DFT results

BaSrZnGa (R3m) by DFT-r2SCAN => ρλ perpendicular to the c-axis 18.41 10⁻¹⁶ Ω m², ρλ product along [001] 64.10 10⁻¹⁶ Ω m²
Cd3ZnSe4 (#38) by DFT-r2SCAN => a-axis length 4.241 Å, b 8.513 Å, cell parameter along the c axis 12.06 Å, mass density 5.478 g/cc, mean nearest-neighbour distance 2.556 Å
Ca2AgO6I (#146), under uniaxial strain of +4.5% in the [1-100] direction by DFT-r2SCAN (remark: doubtful: this method may have relaxed the cell to another structure than the given one) => lowest optical phonon frequency at Γ (imaginary shown as negative) 41.82 cm⁻¹, mean high-frequency relative permittivity 3.794
HfRh2Co (#123) by PBEsol+SOC => average DOS within approximately ±0.2 eV of the Fermi level 1.329 states/eV per atom, maximum site-projected spin moment 1.567 μB, maximum on-site orbital magnetic moment (absolute value) 0.124 μB
Cd4SeSPo2 (I-4) by vdW-DF2 => largest normal-mode wavenumber at the simulation cell's Brillouin-zone center 214.8 cm⁻¹, formation energy referenced to the I-42d phases of Cd2SPo and Cd2SePo 0.582 meV atom⁻¹
CrTiTaC3 (Imm2) by AM05 => magnetization M 0.3 Bohr magnetons per atom
W2SiP (#99) by PET-OMat-S (machine-learned potential) => compression modulus 230 GPa
Cd2Zn3S3Te2 (#160) by PET-OMAD-S (machine-learned potential) => lowest optical phonon frequency at Γ (imaginary shown as negative) 25.90 cm⁻¹, lattice thermal conductivity at 300 K, averaged over x, y and z 2.610 W/m-K, lattice contribution to the thermal conductivity normal to the c axis at 300 K 3.170 W/m-K, lattice thermal conductivity in the c direction at 300 K 1.489 W/m-K, orientation-averaged phonon thermal conductivity at 300 K for isotopically pure material 2.652 W/m-K